| Crystal | Symmetry | Case | Theory | Atomic volume [Å³ per atom] |
|---|---|---|---|---|
| Pb<sub>4</sub>CdS<sub>4</sub>Se | Cm | - | GGA-PBE | 26.7 |
| YVAs<sub>2</sub> | P4/mmm | (001)-plane biaxial strain: -3% | MACE-MPA-0 (machine-learned potential) | 19.8 |